ferroelectric LiNbO3 (R3c), Rh on Nb's site | r2SCAN (remark: the spin is unsure) | local magnetic moment on the Rh atom in charge state +1, within its PAW sphere 1.37 μ_B | local magnetic moment on the Rh atom in charge state 0, within its PAW sphere 1.08 μ_B | local magnetic moment on the Rh atom in charge state -1, within its PAW sphere 0.64 μ_B